According to HSEsol, ZrTaTi2V2Ru2 [#115] has a near-Fermi-level density of states (DOS, window half-width ≈ 0.4 eV) of 0.463 states/eV per atom and a maximum spin magnetic moment on a single atom of 2.315 Bohr magnetons.
At the N12 level, NbMn8Ni3 [#156] shows a near-Fermi-level density of states (DOS, window half-width ≈ 0.4 eV) of 1.439 states/eV per atom, a near-EF spin polarization of 1.33 % and a maximum spin magnetic moment on a single atom of 0.563 Bohr magnetons.
At the r2SCAN+D4 level, AuGa2Sb3As6 [#156] shows a near-Fermi-level density of states (DOS, window half-width ≈ 0.4 eV) of 0.326 states/eV per atom.
At the SG4 level, Al5GaPN2Sb3 [Cm] shows a near-Fermi-level density of states (DOS, window half-width ≈ 0.4 eV) of 0.155 states/eV per atom.
At the DFT-PBEsol level, C14 TiCr2 [#194] (at a pressure of 3 GPa) shows a near-Fermi-level density of states (DOS, window half-width ≈ 0.4 eV) of 0.742 states/eV per atom.
At the DFT-PBEsol level, ZrTaV4 [#8] shows a near-Fermi-level density of states (DOS, window half-width ≈ 0.4 eV) of 1.472 states/eV per atom and an energy per atom referenced to the Pmma atomic arrangement of 2.786 meV atom⁻¹.
According to DFT-PBEsol, WN [P63mc] (+1.6% biaxial strain in the (0001) plane) has a near-Fermi-level density of states (DOS, window half-width ≈ 0.4 eV) of 0.378 states/eV per atom and an average in-plane stress (tensile positive) of 9.281 GPa.
At the DFT-r2SCAN level, Cu3AgPb2Te6 [#1] (+3% uniaxial deformation along [001]) shows a near-Fermi-level density of states (DOS, window half-width ≈ 0.4 eV) of 0.523 states/eV per atom, a total energy per atom referenced to zero strain of 3.442 meV atom⁻¹ and a stress along the uniaxial loading direction (positive for tension) of 1.121 GPa.
According to LAK, Mg12Zn2In3Ga [P-6] has a near-Fermi-level density of states (DOS, window half-width ≈ 0.4 eV) of 0.356 states/eV per atom.
According to DFT-PBEsol, Sb2CrO2S3 [#139] (non-spin-polarized) has a near-Fermi-level density of states (DOS, window half-width ≈ 0.4 eV) of 0.822 states/eV per atom and an E − E(FM start) of 735.1 meV per Cr atom.
At the SG4 level, C10H4Bi2S2 [P21/c] (-1% biaxial strain in the (001) plane) shows a near-Fermi-level density of states (DOS, window half-width ≈ 0.4 eV) of 0.093 states/eV per atom.
According to vdW-DF-cx+U, GdCu2O4 [#88] has a near-Fermi-level density of states (DOS, window half-width ≈ 0.4 eV) of 0.395 states/eV per atom, a near-EF spin polarization of 20.39 % and a maximum spin magnetic moment on a single atom of 6.861 Bohr magnetons.
At the DFT-HSE06 level, Sb2AsTe [#12] (P2/m ordering, 50% unlike pairs) (remark: doubtful: a label or description may not fit the structure that was computed) shows a near-Fermi-level density of states (DOS, window half-width ≈ 0.4 eV) of 0.514 states/eV per atom.
At the DFT-r2SCAN level, HgSnBi2 [#225] shows a near-Fermi-level density of states (DOS, window half-width ≈ 0.4 eV) of 0.555 states/eV per atom.
At the DFT-r2SCAN level, MnFeCo3Ni3 [Cccm] (+2% biaxial strain in the (001) plane, other dimensions held) shows a near-Fermi-level density of states (DOS, window half-width ≈ 0.4 eV) of 0.692 states/eV per atom, a near-EF spin polarization of -58.18 %, a maximum spin magnetic moment on a single atom of 3.604 Bohr magnetons, a total energy per atom referenced to zero strain of 11.46 meV atom⁻¹ and an average in-plane stress (tensile positive) of 7.739 GPa.
At the r2SCAN+D3(BJ) level, Mo2ReSnS8 [Pmm2] (Pmm2 order with 57% unlike pairs) shows a near-Fermi-level density of states (DOS, window half-width ≈ 0.4 eV) of 0.324 states/eV per atom.